Computed values

According to unimolecular rate theory on r²SCAN-D4//PBE0-D3(BJ), gaseous NH2CH2CH2NH2 (at 10 Pa with 100 Pa N₂ as the bath gas) (remark: the same calculation in ωB97M-V missed its lab check on main-group rates) has a log10(k_max / s⁻¹) for total one-step unimolecular decomposition at 100 °C, with k_max an upper bound of -19.7, a log10(k_max / s⁻¹) for total one-step unimolecular decomposition at 200 °C, with k_max an upper bound of -11.5, a log10(k_max / s⁻¹) for total one-step unimolecular decomposition at 300 °C, with k_max an upper bound of -6.4, a log10(k_max / s⁻¹) for total one-step unimolecular decomposition at 400 °C, with k_max an upper bound of -2.9 and a lower bound on decomposition temperature T_dec, defined by a total one-step unimolecular rate of 0.01 s⁻¹ of 435 °C.
At the unimolecular rate theory on r²SCAN-D4//PBE0-D3(BJ) level, gaseous cyclo[C(CH2CH3)(SiH3)CHCHCHCH] (10 Pa in 100 Pa of N2) (remark: the same calculation in ωB97M-V missed its lab check on main-group rates; faster routes may be missing) shows a log10(k_max / s⁻¹) for total one-step unimolecular decomposition at 100 °C, with k_max an upper bound of -15.3, a log10(k_max / s⁻¹) for total one-step unimolecular decomposition at 200 °C, with k_max an upper bound of -7.7, a log10(k_max / s⁻¹) for total one-step unimolecular decomposition at 300 °C, with k_max an upper bound of -2.7, a log10(k_max / s⁻¹) for total one-step unimolecular decomposition at 400 °C, with k_max an upper bound of 0.8 and a lower bound on decomposition temperature T_dec, defined by a total one-step unimolecular rate of 0.01 s⁻¹ of 320 °C.
According to unimolecular rate theory on ωB97M-V//PBE0-D3(BJ), gaseous WF6 (at 10 Pa with 100 Pa N₂ as the bath gas) (remark: this method missed its lab check on main-group rates) has a log10(k_max / s⁻¹) for total one-step unimolecular decomposition at 100 °C, with k_max an upper bound of -47.6, a log10(k_max / s⁻¹) for total one-step unimolecular decomposition at 200 °C, with k_max an upper bound of -33.5, a log10(k_max / s⁻¹) for total one-step unimolecular decomposition at 300 °C, with k_max an upper bound of -24.4 and a log10(k_max / s⁻¹) for total one-step unimolecular decomposition at 400 °C, with k_max an upper bound of -18.0.
At the unimolecular rate theory on ωB97M(2)//PBE0-D3(BJ) level, gaseous CH3CH(CH3)CHC(CH3)CH3 (at 10 Pa with 100 Pa N₂ as the bath gas) (remark: the same calculation in ωB97M-V missed its lab check on main-group rates; faster routes may be missing) shows a log10(k_max / s⁻¹) for total one-step unimolecular decomposition at 100 °C, with k_max an upper bound of -24.2, a log10(k_max / s⁻¹) for total one-step unimolecular decomposition at 200 °C, with k_max an upper bound of -15.0, a log10(k_max / s⁻¹) for total one-step unimolecular decomposition at 300 °C, with k_max an upper bound of -9.0, a log10(k_max / s⁻¹) for total one-step unimolecular decomposition at 400 °C, with k_max an upper bound of -4.7 and a lower bound on decomposition temperature T_dec, defined by a total one-step unimolecular rate of 0.01 s⁻¹ of 485 °C.